Calculations on a (10-10) film of Ti6Bi2P (about 12 Å thick (on the ordered crystal's own axes)) with HSE06 yield a calculated band gap of 0.00 eV.
With HSE06, we obtain for V8N [P42/mnm, tetragonal] a calculated band gap of 0.00 eV.
With HSE06, we obtain for the (10-11) surface of InCrO3 [R-3] (8.6 Å film) a calculated band gap of 1.63 eV.
Calculations on a (010)-oriented surface of double perovskite Sr2LuBiO6 (film thickness 5.9 Å) with HSE12s+SOC yield a calculated band gap of 2.83 eV.
Calculations on a (11-20)-oriented surface of Ni2AgIn2 [P3m1, trigonal] (film thickness 6.4 Å) with PBEsol yield a calculated band gap of 0.00 eV.
With HSE06, we obtain for a (110)-oriented surface of Hf4ZrC5 [I4/m, tetragonal] (film thickness 5.2 Å) a calculated band gap of 0.00 eV.
With HSEsol, we obtain for a (110)-oriented surface of zircon-type CeSiO4 (film thickness 9.9 Å) a calculated band gap of 3.38 eV.
Calculations on a (110)-oriented surface of Fe3Pt2Pd [P4/mmm, tetragonal] (film thickness 7.6 Å) with HSE06 yield a calculated band gap of 0.00 eV.